Simulation summary

[HSE06 hybrid DFT] Ca2Ni3RuP4 (P-4m2): calculated electronic band gap = 0.0 eV
[HSE06 hybrid DFT] SrHf₄As₆O₂₄ (R-3): calculated electronic band gap = 6.5 eV
[HSE06 hybrid DFT] NbY₅N₆ (C2/m): calculated electronic band gap = 0.0 eV
[HSE06 hybrid DFT] Rb₄O₂Br₃ (C2/c): calculated electronic band gap = 2.8 eV